DFT-r2SCAN predicts that TiK2TeO6 (Fm-3m, cubic) has an electron density-of-states effective mass of 0.92 m₀, a lightest principal electron mass of 0.45 m₀, a m*e along the heaviest axis of 0.45 m₀, an energy of the next band above the CBM at the same k-point, relative to the CBM of 0.93 eV, a m*_DOS,h of 7.03 m₀ and an effective hole mass mh* along the direction of smallest mass of 1.86 m₀. r2SCAN+rVV10 gives SnKSb (P6_3mc, hexagonal) an electron density-of-states effective mass of 0.89 m₀, a lightest principal electron mass of 0.22 m₀, a m*e along the heaviest axis of 0.37 m₀, an energy of the next band above the CBM at the same k-point, relative to the CBM of 0.92 eV, a m*_DOS,h of 1.31 m₀ and an effective hole mass mh* along the direction of smallest mass of 0.13 m₀. DFT-r2SCAN predicts that MgMn2Sb2 (P-3m1) has an electron density-of-states effective mass of 1.25 m₀, a lightest principal electron mass of 0.57 m₀, a m*e along the heaviest axis of 0.68 m₀, an energy of the next band above the CBM at the same k-point, relative to the CBM of 0.61 eV, a m*_DOS,h of 2.59 m₀ and an effective hole mass mh* along the direction of smallest mass of 0.39 m₀. DFT-r2SCAN predicts that NaSbO3 (R-3c, rhombohedral) has an electron density-of-states effective mass of 0.47 m₀, a lightest principal electron mass of 0.38 m₀, a m*e along the heaviest axis of 0.54 m₀, an energy of the next band above the CBM at the same k-point, relative to the CBM of 5.00 eV, a m*_DOS,h of 5.59 m₀ and an effective hole mass mh* along the direction of smallest mass of 1.71 m₀. DFT-r2SCAN gives CdBaAs2O7 (P-1, triclinic) an electron density-of-states effective mass of 0.41 m₀, a lightest principal electron mass of 0.36 m₀, a m*e along the heaviest axis of 0.47 m₀, an energy of the next band above the CBM at the same k-point, relative to the CBM of 2.32 eV, a m*_DOS,h of 6.01 m₀ and an effective hole mass mh* along the direction of smallest mass of 1.03 m₀. r2SCAN+rVV10 gives CaTl2Se2 (R-3m, rhombohedral) an electron density-of-states effective mass of 2.73 m₀, a lightest principal electron mass of 0.98 m₀, a m*e along the heaviest axis of 1.03 m₀, an energy of the next band above the CBM at the same k-point, relative to the CBM of 0.62 eV, a m*_DOS,h of 0.32 m₀ and an effective hole mass mh* along the direction of smallest mass of 0.18 m₀. r2SCAN+rVV10 predicts that In3AsTe2Br2 (P3m1) has an electron density-of-states effective mass of 0.21 m₀, a lightest principal electron mass of 0.09 m₀, a m*e along the heaviest axis of 14.88 m₀, an energy of the next band above the CBM at the same k-point, relative to the CBM of 0.49 eV, a m*_DOS,h of 1.33 m₀ and an effective hole mass mh* along the direction of smallest mass of 0.61 m₀. DFT-r2SCAN predicts that Rb2O (P-3m1) has an electron density-of-states effective mass of 0.38 m₀, a lightest principal electron mass of 0.38 m₀, a m*e along the heaviest axis of 0.41 m₀, an energy of the next band above the CBM at the same k-point, relative to the CBM of 3.76 eV, a m*_DOS,h of 17.33 m₀ and an effective hole mass mh* along the direction of smallest mass of 4.92 m₀. DFT-r2SCAN gives elpasolite BiNaRb2F6 an electron density-of-states effective mass of 6.83 m₀, a lightest principal electron mass of 1.77 m₀, a m*e along the heaviest axis of 1.77 m₀, an energy of the next band above the CBM at the same k-point, relative to the CBM of 0.74 eV, a m*_DOS,h of 17.32 m₀ and an effective hole mass mh* along the direction of smallest mass of 6.45 m₀. DFT-r2SCAN predicts that rock-salt YN (Fm-3m, cubic) has an electron density-of-states effective mass of 0.641 m₀, a lightest principal electron mass of 0.223 m₀, a m*e along the heaviest axis of 0.223 m₀, an energy of the next band above the CBM at the same k-point, relative to the CBM of 5.00 eV, a m*_DOS,h of 1.282 m₀ and an effective hole mass mh* along the direction of smallest mass of 0.505 m₀. r2SCAN+rVV10 predicts that SnCd3Se5 (C222, orthorhombic) has an electron density-of-states effective mass of 0.14 m₀, a lightest principal electron mass of 0.15 m₀, a m*e along the heaviest axis of 0.16 m₀, an energy of the next band above the CBM at the same k-point, relative to the CBM of 1.03 eV, a m*_DOS,h of 1.77 m₀ and an effective hole mass mh* along the direction of smallest mass of 1.01 m₀. DFT-r2SCAN gives TlSbSe2 (C2/c, monoclinic) an electron density-of-states effective mass of 1.16 m₀, a lightest principal electron mass of 0.24 m₀, a m*e along the heaviest axis of 1.86 m₀, an energy of the next band above the CBM at the same k-point, relative to the CBM of 1.49 eV, a m*_DOS,h of 1.75 m₀ and an effective hole mass mh* along the direction of smallest mass of 0.26 m₀. DFT-r2SCAN predicts that Cs2Tl2V2O7 (P3m1) has an electron density-of-states effective mass of 8.24 m₀, a lightest principal electron mass of 4.56 m₀, a m*e along the heaviest axis of 11.04 m₀, an energy of the next band above the CBM at the same k-point, relative to the CBM of 0.00 eV, a m*_DOS,h of 6.65 m₀ and an effective hole mass mh* along the direction of smallest mass of 3.08 m₀. r2SCAN+rVV10 gives Lu2CBr2 (R-3m) an electron density-of-states effective mass of 2.19 m₀, a lightest principal electron mass of 0.34 m₀, a m*e along the heaviest axis of 11.25 m₀, an energy of the next band above the CBM at the same k-point, relative to the CBM of 3.60 eV, a m*_DOS,h of 3.15 m₀ and an effective hole mass mh* along the direction of smallest mass of 1.07 m₀. DFT-r2SCAN predicts that trigonal Ga2FeS4 has an electron density-of-states effective mass of 8.89 m₀, a lightest principal electron mass of 6.95 m₀, a m*e along the heaviest axis of 12.41 m₀, an energy of the next band above the CBM at the same k-point, relative to the CBM of 0.00 eV, a m*_DOS,h of 10.39 m₀ and an effective hole mass mh* along the direction of smallest mass of 5.81 m₀. DFT-r2SCAN predicts that AgKO2 (Cmcm, orthorhombic) has an electron density-of-states effective mass of 2.81 m₀, a lightest principal electron mass of 0.68 m₀, a m*e along the heaviest axis of 5.08 m₀, an energy of the next band above the CBM at the same k-point, relative to the CBM of 0.04 eV, a m*_DOS,h of 4.42 m₀ and an effective hole mass mh* along the direction of smallest mass of 1.39 m₀.